Calculated properties

Crystal; Case; Theory; Remark; Energetically favoured defect charge with the Fermi level at the VB edge of bixbyite-type In2O3 [e]; net charge of the most stable defect state when EF coincides with EC of bixbyite In2O3 [e]
complex of one oxygen vacancy and 2 additional hydrogen atoms near the boundary between an amorphous Al2O3 film and bixbyite-phase In2O3(001); 7.3 Å deep in bixbyite-phase In2O3, relative to interface 1; TASK; "one site in one model; shallow levels aren't counted; the passivant doesn't stay bonded at the defect"; 4; 2